Computed values

r2SCAN+rVV10 gives Ga2AlAsS3 (space group No. 8) a calculated band gap of 1.3 eV.

the RPA on the spins' coupling (on r2SCAN+U's orbitals) gives CuAuF5 (space group No. 2) a lead of parallel spins by the RPA of -35 meV per magnetic atom and a coupling across one anion by the RPA of -17.4 meV.

diffusion Monte Carlo on cohesion (with LDA's fixed nodes, against r2SCAN+rVV10) gives Mg2SeS (space group No. 166) a correction by diffusion Monte Carlo to the cohesive energy of -0.22 eV per atom.

r2SCAN+U gives Bi3CuO6 (space group P2/m) a shear modulus of 37 GPa and a Young's modulus of 97 GPa.

PBEsol+DMFT at 600 K with a fixed double counting, paramagnetic gives Ti2Mn4Al3 (space group No. 164) a paramagnet's gap by DMFT of 0.0 eV, a mass enhancement by DMFT of 2.97, an electronic heat capacity coefficient γ by DMFT, per formula unit of 128.4 mJ/(mol K²), a largest instantaneous local moment along one axis by DMFT of 2.58 μB and a paramagnet's largest lasting local moment along one axis by DMFT of 1.80 μB.

derived from the RPA on the spins' coupling (on r2SCAN+U's orbitals) predicts that Sc2Cr2O7 (space group No. 12) has a lead of the best antiparallel order over parallel spins by the RPA of 68 meV per magnetic atom.

r2SCAN gives Hf4MoC4 (space group No. 87) a formation energy of -0.8 eV per atom.

HSE06 gives Sr2TeF2 (space group No. 139) a calculated least direct gap of 3.47 eV.